Simulation summary

- transition state of the gas-phase protolysis Hf(N(CH3)2)3Cp + HI → Hf(N(CH3)2)3I + CpH, on the singlet surface: ωB97X-D3(BJ) H-C distance (forming bond) 1.13 Å, H-C Mayer bond order (forming bond) 0.78
- amorphous gallium zinc oxide with an atomic Ga:Zn ratio of 1:5, Zn atom (bonded to 4 O; 3.29 Å from the defect) at interstitial H (charge -1; as a hydroxyl; nearest metals Zn at 2.5 Å, Zn at 2.6 Å, Zn at 2.7 Å, Zn at 2.8 Å and Zn at 2.9 Å): r²SCAN (remark: such values missed their lab check; a learned potential made the glass; metals trap two of the electrons, and in HSE06 such forms are almost never as stable as charge +1; includes a lasting rearrangement of the glass) quadrupole coupling C_Q of ⁶⁷Zn -15.5 MHz, field-gradient asymmetry η 0.46
- clean β-Ga2O3(010) surface, surface Ga atom (bonded to 3 O, and to Cl of the adsorbate; 0.1 Å below the adsorbate-free surface's top heavy atom; Ga-O 1.80 to 1.88 Å, Ga-adsorbate Cl 2.27 Å) beside reacted SiHCl3 (split into Cl2HSi (on Ga and O) and Cl (on Ga)), 0.73 nm⁻² coverage: HSE06 ΔSCF on r²SCAN+rVV10 geometries (remark: its lab check passed, but had no case like this; the surface is metastable, as it has a lower form; other products may be lower) core-level Ga 2p3/2 binding-energy shift (relative to the substrate's own line) 0.98 eV
- second intermediate in the aqueous cleavage of the Si-Si bond of SiH2(OH)-SiH3 (a cluster model of silicon) by F⁻ with NH4⁺, 3 further explicit waters, etchant at 1 mol/L, its parts already together, associative path; at this point: with the bond broken and a new group on the center: B3LYP-D4/C-PCM Si-Si distance (bond to the leaving group) 4.167 Å, Si-F distance (new bond) 1.637 Å, angle between the new bond and the bond to the leaving group 93 degrees
- GeH(OH)2-SiH3 + HO2⁻ reaction in aqueous solution (Ge–Si bond oxidation, SiGe cluster model), 1 M etchant, +3 explicit H2O, multi-step oxidation: ωB97M-V/C-PCM//B3LYP-D4 (remark: this method missed its lab check; the change with temperature is unreliable; ωB97M-V's barriers for Ge and SiGe are far above those from measured etch rates) log10 of the Eyring rate per bond in s⁻¹ (80 °C, 1 mol/L of etchant) 5.4
- baddeleyite-type hafnium oxide, substitutional Sr on the Hf site complexed with substitutional S on the O site, lowest-energy configuration for each charge state: HSE06 (remark: not checked against measurements) change in formation energy at a hydrostatic volume change of -1.5% (charge -2, Fermi level at the valence band top) 328 meV, change in formation energy at a hydrostatic volume change of +1.5% (charge -2, Fermi level at the valence band top) -324 meV, change in formation energy at -2% biaxial strain in the (001) plane (charge -2, Fermi level at the valence band top) 1265 meV, change in formation energy at +2% biaxial strain in the (001) plane (charge -2, Fermi level at the valence band top) -1100 meV, change in formation energy at -1% strain under uniaxial stress along [100] (charge -2, Fermi level at the valence band top) 151 meV, change in formation energy at +1% strain under uniaxial stress along [100] (charge -2, Fermi level at the valence band top) -164 meV
- substitutional Pd at a lattice site 1.7 Å below the ferromagnetic Ni(100) surface: BEEF-vdW on rescaled rev-vdW-DF2 geometries (remark: the same calculation in rev-vdW-DF2 missed its lab check on pure metals) substitution energy (Pd taken from solid Pd, Ni returned to ferromagnetic solid Ni) 0.32 eV, segregation energy (from the like site 5.2 Å deep, negative if this site is favored) 0.05 eV
- amorphous indium gallium oxide with an atomic In:Ga ratio of 1:5, Ga atom (bonded to 5 O at 1.86 to 2.14 Å), no defects, quench #6: r²SCAN with semicore states (remark: such values missed their lab check; a learned potential made the glass) quadrupole coupling C_Q of ⁷¹Ga -17.0 MHz
- reaction SiH3Cl* → SiH3* + Cl* on Ni-terminated δ-Ni2Si(100) (axes b < a < c) precovered with 5.7 Cl per nm², simulation cell of 1.05 nm² in the surface plane: harmonic transition-state theory on rev-vdW-DF2 (remark: this method missed its lab check on clean surfaces' barriers; the barrier may be too high, as the path starts above the reactants' lowest state) log10 of the backward rate constant in s⁻¹ (300 °C, per site at unit coverages) 8.6, log10 of the reaction probability per collision from the gas (300 °C, if the layer doesn't block it) 0.0
- ordered Hf0.5Zr0.5O2 (Pc, no. 7), substitutional Zn on the Hf site, polar orthorhombic phase, Hf and Zr in alternate (001) planes, charge -1, spin 1/2, about C1 symmetry, nucleus: Zr with 7 O at 2.01 to 2.28 Å, 2.28 Å from the atom with the most spin: HSE06 (remark: this charge is never the stable one; the isotropic part is numerically unsure by about 3 MHz; the isotropic part lacks core polarization) principal ⁹¹Zr hyperfine value (smallest in size) 8.57 MHz, principal ⁹¹Zr hyperfine value (middle in size) 8.86 MHz, principal ⁹¹Zr hyperfine value (largest in size) 9.31 MHz
- amorphous Al2O3 slab bearing 7.2 OH per square nanometer of surface, band of the Si-O stretch of O bonded to Al and Si (mixed with the Al-O stretch of O bonded to Al and Si; one mode per cell) at the reacting site after the step O-H* + SiMe3(NMe2) → O-SiMe3* + HNMe2, lateral cell size 1.1 nm²: r²SCAN+rVV10 (remark: one small patch, and a learned potential made the glass; the product may have lower forms) share of the named motion in the band 61 %
- Ti-doped InGaZnO4 (R3m, 4% of In sites, 4.9×10²⁰ cm⁻³), crystal with separate Ga and Zn layers, neutral dopants in a periodic supercell, undoped r2SCAN lattice parameters, without SOC: r²SCAN (remark: the same calculation in HSE06 missed its lab check) rise of the absorption edge (undoped host with as many electrons in rigid bands) 0.794 eV, optical effective mass (undoped host with as many electrons in rigid bands) 0.354 m_e, unscreened plasma energy (undoped host with as many electrons in rigid bands) 1.38 eV
- amorphous In-Ga oxide (In:Ga = 3:1), O atom (bonded to 3 In; 2.83 Å from the defect) at interstitial H (charge -1; as a hydroxyl; nearest metals Ga at 2.3 Å, In at 2.7 Å, In at 2.8 Å, In at 2.9 Å and In at 3.1 Å): r²SCAN (remark: such values missed their lab check; a learned potential made the glass; metals trap two of the electrons, and in HSE06 such forms are almost never as stable as charge +1; includes a lasting rearrangement of the glass) quadrupole coupling C_Q of ¹⁷O 5.58 MHz, field-gradient asymmetry η 0.44
- polar orthorhombic Hf0.5Zr0.5O2 (space group Pca2_1) with 6.25% of the cations replaced by Ga and 6.25% by P, σ = 0, Hf14Zr14Ga2P2O64 SQS (one configuration), monodomain, direction 1 = longest axis, direction 3 = +P defined from the fluorite structure: r²SCAN (remark: not checked against measurements; functionals disagree widely) piezoelectric constant e33 -1.27 C/m²
- sublimation Cu3(C9H15N2)3(s) → Cu3(C9H15N2)3(g) (C9H15N2 has SMILES CC(C)c1cc(C(C)C)[n-]n1), molecular solid, P21/c, 4 f.u. per primitive cell: PBE0-D4//rev-vdW-DF2 (remark: the same calculation in rev-vdW-DF2 missed its lab check on differences between like compounds) static sublimation energy (no vibrations) 188.2 kJ/mol, sublimation enthalpy at 298 K (estimated as the static energy minus 2RT) 183.3 kJ/mol, D4 dispersion part of the static sublimation energy 224.5 kJ/mol
- amorphous HfF4, ligand transfer F* + In(CH3)3 → CH3* + InF(CH3)2, which hands CH3 to a top Hf atom (originally bonded to 6 F), 1.39 nm² cell: ωB97M-V//r²SCAN+rVV10 (remark: not checked against measurements; one site of one small amorphous model) adsorption energy before reaction (negative if bound) -1.16 eV, reaction energy (from the separated reactants to the separated products) 1.02 eV, reaction energy (from the separated reactants to the adsorbed products, before desorption) -1.30 eV, desorption energy of the gaseous product 2.31 eV
- MgZnO2 (Pmc21) with Si on 6.25% of the Mg sites (1.3×10²¹ cm⁻³), ordered alloy, periodic array of neutral dopants, at the undoped r2SCAN lattice, no spin-orbit coupling: HSE06 on r²SCAN geometries (remark: not checked against measurements) band velocity relative to the undoped band's (corrected for the array's band folding, at the Fermi surface) 1.03, spectral weight kept by the unfolded band (at the Fermi surface) 89 %, share of the band on Si (at the Fermi surface) 1.5 %, share of the band on the replaced atom before doping (at the Fermi surface) 0.6 %
- iridium (Fm-3m, no. 225), Ru-O complex (substitutional Ru and off-center substitutional O on two Ir sites), 108-site supercell, pair separation 1.97 Å, lattice-site separation 2.72 Å, 2 common host neighbors, O coordinated by 2 Ir: r²SCAN shortest O-Ir distance 2.00 Å, displacement of O off the lattice site 1.10 Å
- aqueous conversion of [In(CN)(H2O)5]²⁺ (octahedral, singlet, ligand bound by 1 C) to [In(CN)(H2O)6]²⁺ (pentagonal bipyramidal, singlet, ligand bound by 1 C), balanced by liquid water; ligand, in any protonation state: cyanide: ωB97M-V/SMD//B3LYP-D4 with 12 explicit outer waters and a learned potential's vibrations (remark: not checked against measurements; unsure by about 10 kJ/mol) standard Gibbs energy change at 25 °C 18.0 kJ/mol
- Rh(Me-amd)(CO)2 adsorbed on Rh(111) precovered with 11.4 Al per nm², 1.57 nm² cell, Me-amd: N,N'-dimethylacetamidinate: optB88-vdW//rev-vdW-DF2 (remark: the same calculation in rev-vdW-DF2 missed its lab check on clean surfaces; the surface itself rearranges; the layer rearranges into a higher form than its reference, and a lower one may exist; an adsorbed state may be short-lived; it may split as it lands; a ligand is bound by another atom than usual; the layer has a lower arrangement that the search missed; the search may have missed a lower arrangement of the layer; it binds differently on the clean surface) change in adsorption energy from the clean surface (positive if weaker) -0.24 eV
- tetragonal (P42/nmc) ZrO2 with Sr on 3.12% of the cation sites and Nb on 6.25% of the cation sites, stress-free, one quasi-random Zr29Nb2SrO64 cell: PBEsol (remark: not checked against measurements) mean optical permittivity 5.60
- Mo(N(CH3)2)4* → Mo(CH3NCH2)(N(CH3)2)3* + H* on Mo(321) with 10.8 NH nm⁻² preadsorbed, simulation cell of 1.67 nm² in the surface plane: rev-vdW-DF2 (remark: this method missed its lab check on clean surfaces' barriers) activation barrier from the adsorbed reactant 0.84 eV, energy of the transition state relative to the gas-phase reactant 0.17 eV
- MoP (P-6m2), Fe migration by the vacancy mechanism, on P's site, paired with a vacancy of P: optB86b-vdW on r²SCAN geometries (remark: the same calculation in r2SCAN missed its lab check; an upper bound) activation energy of diffusion at a fixed vacancy concentration 1.81 eV
- lanthanum-doped HfO2 in the polar Pca2_1 phase, La on 6.25% of cation sites with compensating V_O on 1.56% of O sites, (001) film, equibiaxial strain 0%, one SQS realization, cell contents Hf30La2O63: r²SCAN+rVV10 (remark: not checked against measurements) mean static permittivity (at fixed strain) 21.9, static permittivity normal to the film (at fixed strain) 23.0, mean optical permittivity 4.71, static permittivity along the long axis a (at fixed strain) 19.8, static permittivity along b (at fixed strain) 23.1, static permittivity along the polar axis c (at fixed strain) 23.0
- bixbyite indium oxide (Ia-3, no. 206), substitutional Mg on the In site complexed with substitutional Al on the In site, charge 0, spin 1/2, on the In site with 6 O at a mean 2.18 Å and the In site with 6 O at a mean 2.19 Å, about C1 symmetry, nucleus: In with 6 O at 2.10 to 2.26 Å, 3.93 Å from the atom with the most spin: DD-PBE0 on HSE06 geometries (remark: a lower, rearranged state exists) quadrupole coupling eQVzz/h of ¹¹⁵In 135 MHz, net spin on the atom (in its Voronoi cell) -0.001 electrons
- clean β-Si3N4(0001) surface, Si atom (in H6NSi3; bonded to 2 H and N, and to N of the surface; Si-N 1.76 Å, Si-surface N 1.78 Å; one of 2 alike) of reacted trisilylamine (split into H6NSi3 (on N and Si) and 3 × H (on Si)), 0.67 nm⁻² coverage: r²SCAN+rVV10 (remark: the surface is metastable, as it has a lower form; other products may be lower) shortest bond length Si-H 1.47 Å, longest bond length Si-H 1.48 Å, height above the adsorbate-free surface's top heavy atom 1.5 Å
- AlH(acac)* → AlH* + acac* step on the Al-terminated (10-11) facet of Ni2Al3, acac: acetylacetonate: RPBE//rev-vdW-DF2 (remark: this method puts whole depositions too far uphill) reaction energy (each species adsorbed separately) 0.14 eV
- zinc-blende Si0.5Ge0.5 (F-43m, no. 216), substitutional Mn on the Si site, an ordered alloy, charge +1, spin 1, about Td symmetry, nucleus: Ge with 3 Si at 2.39 Å and 1 Mn at 2.51 Å, 2.51 Å from the atom with the most spin, mean of 4 alike: PBEsol on HSE06 geometries (remark: may be spin-contaminated) net spin on the atom (in its Voronoi cell) -0.106 electrons
- α-cristobalite SiO2(101) with a single-silanol density of 4.9 nm⁻², band of the torsion of OH bonded to Ta (the lower in wavenumber of 2 such; one mode per cell) at the reacting site before the step Ta-O-H* + HfCl4 → Ta-O-HfCl3* + HCl (earlier: TaCl5 binds at O-H and loses Cl as HCl, then H2O replaces the grafted group's Cl with OH, releasing HCl (four times)), lateral cell size 1.6 nm²: PBEsol (remark: not checked against measurements; less sure, as it couples to atoms that were held) infrared intensity (per cell, field normal to the surface) 87 km/mol
- magnesium oxide (Fm-3m, no. 225), substitutional Sc on the Mg site complexed with substitutional F on the O site, lowest-energy configuration for each charge state: DD-r²SCAN (remark: not checked against measurements) relaxation volume (charge +1, Fermi level at the valence band top) 8.1 Å³, relaxation volume (charge +1, Fermi level at the conduction band bottom) 18.5 Å³
- amorphous gallium zinc oxide with an atomic Ga:Zn ratio of 2:1, Ga atom (bonded to 4 O and 1 H; to 5 O without the defect; 1.79 Å from the defect) at an O vacancy holding one H (charge +1; as H on metal; the missing O was bonded to 2 Ga and 2 Zn; nearest metals Zn at 1.9 Å, Ga at 1.9 Å, Zn at 2.4 Å, Ga at 2.4 Å and Zn at 3.4 Å): r²SCAN (remark: not checked against measurements; a learned potential made the glass; without the cell's charged background, about 0.2 eV higher per unit of positive charge; with the core hole its sign may differ) initial-state Ga 1s binding-energy shift (relative to its element's mean in the defect-free film) 0.24 eV, initial-state Ga 1s binding-energy shift (relative to the same atom without the defect) 0.47 eV
- AlN(10-10) surface with one NH2 bonded to each topmost Al atom and one H to each topmost N atom, reaction N-H* + SiH2(NEt2)2 → N-SiH2(NEt2)* + HNEt2 (first ligand exchange), periodic cell with a 0.93 nm² cross section: r²SCAN+rVV10 change in the cell's outward dipole (after the step, with any gaseous product gone, from the surface before the step) -0.03 e Å